formula & case & theory & remark & net Mo growth per cycle (100 °C) [atoms/nm²] & net Mo growth per cycle (200 °C) [atoms/nm²] & net Mo growth per cycle (300 °C) [atoms/nm²] \\
\hline
thermal ALD of Mo on Mo(110) from Mo((CH3)3CN)2Cl2, then N2H4 & doses: 10 Pa for 2 s then 100 Pa for 10 s, with 5 s purges & a mean-field microkinetic model on rev-vdW-DF2 (worse than guessing on published processes) & this model missed its lab check; the model has no sink for the precursor's carbon, so any that stays limits growth; no growth of Mo, with solid C favoured; that may be false, as this functional puts deposition too far uphill & 0.00 & 0.00 & 0.00 \\